{"compound": "ordered Cd2PdGa0.5Al0.5", "space_group": "P-6m2, hexagonal", "system": "fixed Mg4Pd2GaAl cell", "method": "r²SCAN", "basal-plane ρe-ph at 300 K [μΩ·cm]": 6.225, "ρc (phonon-limited, 300 K) [μΩ·cm]": 18.61, "electron-phonon interaction constant lambda": 0.265, "electronic mean free path ℓ at 300 K [nm]": 17.99}
{"compound": "Ta-Ag-In compound TaAg2In", "space_group": "P4mm, tetragonal", "system": "fixed ZrAg2In cell", "method": "r²SCAN", "basal-plane ρe-ph at 300 K [μΩ·cm]": 31.81, "ρc (phonon-limited, 300 K) [μΩ·cm]": 37.20, "electron-phonon interaction constant lambda": 0.611, "electronic mean free path ℓ at 300 K [nm]": 4.909}
{"compound": "calcium lanthanum aluminum oxide CaLa2AlO", "space_group": "P4/mmm, tetragonal", "method": "r²SCAN", "basal-plane ρe-ph at 300 K [μΩ·cm]": 34.59, "ρc (phonon-limited, 300 K) [μΩ·cm]": 45.70, "electron-phonon interaction constant lambda": 0.308, "electronic mean free path ℓ at 300 K [nm]": 6.988}
{"compound": "CNNbZr", "space_group": "R3m, rhombohedral", "method": "GGA-PBEsol", "basal-plane ρe-ph at 300 K [μΩ·cm]": 19.25, "ρc (phonon-limited, 300 K) [μΩ·cm]": 28.20, "electron-phonon interaction constant lambda": 0.695, "electronic mean free path ℓ at 300 K [nm]": 4.472}
{"compound": "Ta-Pt-Al compound Ta2PtAl3", "space_group": "R-3m, rhombohedral", "method": "r²SCAN", "basal-plane ρe-ph at 300 K [μΩ·cm]": 20.33, "ρc (phonon-limited, 300 K) [μΩ·cm]": 15.70, "electron-phonon interaction constant lambda": 0.249, "electronic mean free path ℓ at 300 K [nm]": 9.135}
{"compound": "ordered BaZnSi0.5Ge0.5", "space_group": "P-6m2, hexagonal", "method": "r²SCAN", "remark": "doubtful", "basal-plane ρe-ph at 300 K [μΩ·cm]": 49.79, "ρc (phonon-limited, 300 K) [μΩ·cm]": 161.4, "electron-phonon interaction constant lambda": 0.205, "electronic mean free path ℓ at 300 K [nm]": 10.59}
{"compound": "titanium nickel antimonide TiNiSb", "space_group": "P6_3mc, hexagonal", "method": "r²SCAN", "basal-plane ρe-ph at 300 K [μΩ·cm]": 129.3, "ρc (phonon-limited, 300 K) [μΩ·cm]": 29.29, "electron-phonon interaction constant lambda": 0.273, "electronic mean free path ℓ at 300 K [nm]": 4.715}
{"compound": "NiCu", "space_group": "P-6m2", "method": "r²SCAN", "basal-plane ρe-ph at 300 K [μΩ·cm]": 4.058, "ρc (phonon-limited, 300 K) [μΩ·cm]": 4.587, "electron-phonon interaction constant lambda": 0.139, "electronic mean free path ℓ at 300 K [nm]": 18.04}
{"compound": "RhCu2In", "space_group": "P4/mmm", "method": "r²SCAN", "basal-plane ρe-ph at 300 K [μΩ·cm]": 7.901, "ρc (phonon-limited, 300 K) [μΩ·cm]": 14.97, "electron-phonon interaction constant lambda": 0.184, "electronic mean free path ℓ at 300 K [nm]": 18.60}
{"compound": "Hf-Ta-Au compound HfTaAu", "space_group": "P4/nmm, tetragonal", "method": "r²SCAN", "basal-plane ρe-ph at 300 K [μΩ·cm]": 28.76, "ρc (phonon-limited, 300 K) [μΩ·cm]": 60.42, "electron-phonon interaction constant lambda": 0.580, "electronic mean free path ℓ at 300 K [nm]": 4.036}
{"compound": "scandium zirconium tin nitride ScZrSnN", "space_group": "P-3m1, trigonal", "method": "r²SCAN", "basal-plane ρe-ph at 300 K [μΩ·cm]": 16.70, "ρc (phonon-limited, 300 K) [μΩ·cm]": 53.39, "electron-phonon interaction constant lambda": 0.330, "electronic mean free path ℓ at 300 K [nm]": 8.179}
{"compound": "Sr-Y-Al compound SrY2Al9", "space_group": "R-3m, rhombohedral", "system": "fixed LaY2Al9 cell", "method": "GGA-PBEsol", "basal-plane ρe-ph at 300 K [μΩ·cm]": 27.67, "ρc (phonon-limited, 300 K) [μΩ·cm]": 35.78, "electron-phonon interaction constant lambda": 0.315, "electronic mean free path ℓ at 300 K [nm]": 7.588}
{"compound": "Sr-Pt-Ga-Al compound SrPt2GaAl", "space_group": "I-4m2, tetragonal", "method": "r²SCAN", "basal-plane ρe-ph at 300 K [μΩ·cm]": 10.31, "ρc (phonon-limited, 300 K) [μΩ·cm]": 23.58, "electron-phonon interaction constant lambda": 0.400, "electronic mean free path ℓ at 300 K [nm]": 9.646}
{"compound": "Ca-Y-Rh compound CaYRh2", "space_group": "P4/mmm, tetragonal", "method": "r²SCAN", "basal-plane ρe-ph at 300 K [μΩ·cm]": 3.908, "ρc (phonon-limited, 300 K) [μΩ·cm]": 3.888, "electron-phonon interaction constant lambda": 0.115, "electronic mean free path ℓ at 300 K [nm]": 34.19}
{"compound": "magnesium palladium selenide MgPd5Se", "space_group": "P4/mmm, tetragonal", "system": "fixed MgPd5Te cell", "method": "GGA-PBEsol", "basal-plane ρe-ph at 300 K [μΩ·cm]": 32.50, "ρc (phonon-limited, 300 K) [μΩ·cm]": 19.34, "electron-phonon interaction constant lambda": 0.211, "electronic mean free path ℓ at 300 K [nm]": 11.07}
{"compound": "strontium zinc platinum germanide SrZn2PtGe", "space_group": "I4mm, tetragonal", "system": "fixed SrMg2PtGe cell", "method": "r²SCAN", "basal-plane ρe-ph at 300 K [μΩ·cm]": 41.48, "ρc (phonon-limited, 300 K) [μΩ·cm]": 19.95, "electron-phonon interaction constant lambda": 0.600, "electronic mean free path ℓ at 300 K [nm]": 5.742}
{"compound": "V-Ta-Nb compound VTaNb", "space_group": "P3m1, trigonal", "system": "fixed TiTaNb cell", "method": "r²SCAN", "remark": "doubtful", "basal-plane ρe-ph at 300 K [μΩ·cm]": 56.27, "ρc (phonon-limited, 300 K) [μΩ·cm]": 48.17, "electron-phonon interaction constant lambda": 1.523, "electronic mean free path ℓ at 300 K [nm]": 1.361}
{"compound": "Pt3Ag", "space_group": "I4/mmm", "method": "GGA-PBEsol", "basal-plane ρe-ph at 300 K [μΩ·cm]": 15.62, "ρc (phonon-limited, 300 K) [μΩ·cm]": 23.36, "electron-phonon interaction constant lambda": 0.439, "electronic mean free path ℓ at 300 K [nm]": 6.430}
{"compound": "strontium palladium phosphide SrPdP", "space_group": "P6_3/mmc, hexagonal", "method": "r²SCAN", "basal-plane ρe-ph at 300 K [μΩ·cm]": 18.15, "electron-phonon interaction constant lambda": 0.486, "electronic mean free path ℓ at 300 K [nm]": 7.008}
{"compound": "Mg-Ga compound Mg7Ga", "space_group": "P-6m2, hexagonal", "method": "r²SCAN", "basal-plane ρe-ph at 300 K [μΩ·cm]": 11.67, "ρc (phonon-limited, 300 K) [μΩ·cm]": 11.32, "electron-phonon interaction constant lambda": 0.398, "electronic mean free path ℓ at 300 K [nm]": 11.57}
{"compound": "ordered Pd2Ge0.5Si0.5", "space_group": "P4mm, tetragonal", "system": "fixed Ni4GeSi cell", "method": "GGA-PBEsol", "basal-plane ρe-ph at 300 K [μΩ·cm]": 12.06, "ρc (phonon-limited, 300 K) [μΩ·cm]": 15.13, "electron-phonon interaction constant lambda": 0.155, "electronic mean free path ℓ at 300 K [nm]": 26.54}
{"compound": "Hf-W-In compound Hf2WIn", "space_group": "P4/mmm, tetragonal", "method": "r²SCAN", "basal-plane ρe-ph at 300 K [μΩ·cm]": 25.63, "ρc (phonon-limited, 300 K) [μΩ·cm]": 35.26, "electron-phonon interaction constant lambda": 0.425, "electronic mean free path ℓ at 300 K [nm]": 6.840}
{"compound": "Ag2CuAl3", "space_group": "P3m1", "method": "r²SCAN", "basal-plane ρe-ph at 300 K [μΩ·cm]": 7.196, "ρc (phonon-limited, 300 K) [μΩ·cm]": 7.892, "electron-phonon interaction constant lambda": 0.322, "electronic mean free path ℓ at 300 K [nm]": 16.80}
{"compound": "Hf-Zn-Al compound HfZnAl2", "space_group": "P4/mmm, tetragonal", "method": "r²SCAN", "basal-plane ρe-ph at 300 K [μΩ·cm]": 6.684, "ρc (phonon-limited, 300 K) [μΩ·cm]": 5.662, "electron-phonon interaction constant lambda": 0.187, "electronic mean free path ℓ at 300 K [nm]": 23.54}